Mg4Ca5N6 [P21/c, #14] by r2SCAN -> shear modulus 47 GPa, Young's modulus of elasticity 119 GPa
VFeSi2O6 [Pbca, #61] by r2SCAN+U -> shear modulus 61 GPa, Young's modulus of elasticity 152 GPa